First-principles data

Task: estimate the r2SCAN+U result for Li2FeF4 (C2).
Answer: ρ<sub>calc</sub> 2.93 g/cm3 and ΔE vs. competing phases 131 meV atom⁻¹

Task: estimate the r2SCAN result for ZnHfMoO6 (P-1).
Answer: ρ<sub>calc</sub> 7.01 g/cm3 and energy of cohesion 5.94 eV per atom